{"compound": "monoclinic SiTeSe", "space_group": "#12", "method": "r²SCAN+rVV10", "enthalpy of formation [eV/atom]": -0.26}
{"compound": "monoclinic Pt7Fe3", "space_group": "#12", "method": "r2SCAN meta-GGA", "enthalpy of formation [eV/atom]": -0.27}
{"compound": "trigonal Ni3Ba4O9", "space_group": "#150", "method": "r²SCAN+U", "remark": "the magnetic order is undecided", "net spin moment [μ_B/atom]": 0.12}
{"compound": "rhombohedral AuIrRa6", "space_group": "#146", "method": "r2SCAN meta-GGA", "volume [Å3/atom]": 57.2}
{"compound": "cubic ZnHgKF6", "space_group": "#216", "method": "r2SCAN meta-GGA", "volume [Å3/atom]": 15.8}
{"compound": "B82-AlZr2", "method": "DFT (PBEsol)", "computed VBM–CBM gap [eV]": 0.00, "experimental value": "AlZr2 (phase not stated): band gap = 0 eV (metallic, no gap)"}
{"compound": "tetragonal Co2KGe2", "space_group": "#139", "method": "r2SCAN meta-GGA", "enthalpy of formation [eV/atom]": 0.01}
{"compound": "Hf2B2C", "space_group": "R-3m", "system": "(01-18) surface", "method": "r2SCAN meta-GGA", "surface energy γ [J/m^2]": 2.91}